formula & space group & system & method & remark & result \\
\hline
intermetallic Ni$_{2}$MnGa & No. 139 & (100) surface, 7.5 Å film & vdW-DF-C09 & - & density of states within about 0.2 eV of the Fermi level 0.754 states/eV per atom; spin polarisation near the Fermi level -9.01 %; largest spin moment on one atom 3.912 μB \\
HfSiO$_{4}$ & No. 65 & (010) surface, 13.0 Å film & r2SCAN+D3(BJ)-ATM & - & surface energy 1.54 J/m2 \\
In$_{2}$PSb & No. 160 & (11$\bar{2}$0) surface, 8.9 Å film & GGA-PBE & - & mean distance to the nearest neighbour 2.643 Å; distance between the film's outermost nuclei 7.787 Å; shortest distance between two atoms 2.559 Å \\
yttrium gallium scandium nitride Y$_{2}$GaSc$_{9}$N$_{12}$ & No. 12 & - & MACE-MPA-0+D3(BJ) (machine-learned potential) & - & transverse speed of sound in a polycrystal 5.439 km/s; elastic Debye temperature 788.5 K \\
intermetallic CoAl$_{6}$ & No. 12 & (001) surface, 19.0 Å film & optB88-vdW & - & density of states within about 0.2 eV of the Fermi level 0.483 states/eV per atom \\
indium gallium phosphide InGa$_{5}$P$_{6}$ & No. 8 & (010) surface, 5.8 Å film & r²SCAN & doubtful: it includes the strain energy of another functional's geometry & surface energy 0.92 J/m2 \\
B2 NiAl & Pm-3m & (110) surface, 10.1 Å film & RPBE & doubtful: it includes the strain energy of another functional's geometry & surface energy 1.36 J/m2 \\
nickel indium bismuth antimonide Ni$_{6}$In$_{2}$BiSb & No. 25 & - & GGA-PBEsol & - & lattice constant a 4.159 Å; lattice constant b 5.128 Å; lattice constant c 7.303 Å \\